First-principles data

Formula; Symmetry; Functional; net spin moment [μ_B/atom]
orthorhombic K1 Se6 Th2; Immm; HSE06; 0.0
monoclinic Cs1 Cu3 S2; C2/m; r²SCAN+rVV10; 0.0
orthorhombic Au2 Ba1 P4; C222; r2SCAN; 0.0
cubic AgI (silver iodide); F4̄3m; PBE; 0.0
tetragonal CsCrCl₃ (cesium chromium trichloride); I4/mcm; r²SCAN+U+rVV10; 0.8
1T-silicon ditelluride; -; r²SCAN+rVV10; 0.0
orthorhombic S6 Tl1 Y1 Zr1; Pmmm; r²SCAN+rVV10; 0.0
monoclinic Cs2 S3 Te1 Zn3; Cm; r²SCAN+rVV10; 0.0
Au2TcI6; R-3; r²SCAN+rVV10; 0.0
tetragonal In3 Ni8 Ti8; P4/m; r2SCAN; 0.0
rhombohedral Pt1 Se1 Sn1; R3; PBE; 0.0
monoclinic Hf1 O6 Zr2; C2/m; r²SCANh; 0.0